First-principles data

- isolated neutral V–Cd atom pair, lowest state found, impact parameter b = 0, vs. Ecm: scalar-relativistic CCSD(T) (remark: not checked against measurements) classical turning point at 1 eV 2.239 Å, classical turning point at 3 eV 1.999 Å, classical turning point at 10 eV 1.678 Å, classical turning point at 30 eV 1.387 Å, classical turning point at 100 eV 1.081 Å, classical turning point at 300 eV 0.828 Å